SnI2Cl2 (C2/c); r2SCAN+rVV10; V/N 38 Å³/atom